{"compound": "MgZnO2", "space_group": "P3m1", "expt.": "Mg0.5Zn0.5O (alloy): band gap = 4.5 eV (film)", "method": "HSE06 hybrid DFT", "calculated band gap [eV]": 3.52}
{"compound": "LaY₅Nb₂O₁₄", "space_group": "C2/m, monoclinic", "method": "DFT (PBEsol)", "remark": "doubtful", "electron effective mass [m_e]": 1.88}